First-principles data

According to transition-state theory on rev-vdW-DF2//r2SCAN+rVV10, the reaction [C2H3O2]* + Ru(tmm)(CO)3 → [C2H3O2]Ru(tmm)(CO)2* + CO (Ru(tmm)(CO)3 = tricarbonyl(trimethylenemethane)ruthenium) at a full inhibitor layer of acetic acid (bound by AcOH + OH* → C2H3O2* + H2O; 3.4 per nm²) on amorphous SiO2 with 4.1×10¹⁴ OH/cm² (1.45 nm² cell, gas at 10 Pa) (remark: not checked against measurements; an unconfirmed saddle; one patch of a glass that a learned potential made; the slab has a lower form; with estimated vibrations) has a Arrhenius activation energy of the reaction from the adsorbed state (250 °C) of 1.78 eV, a log10 of the rate constant of the reaction from the adsorbed state in s⁻¹ (250 °C) of -5.3, a log10 of the reverse rate constant in s⁻¹ (250 °C) of 8.0 and a log10 of the reaction probability per collision (250 °C) of -18.7.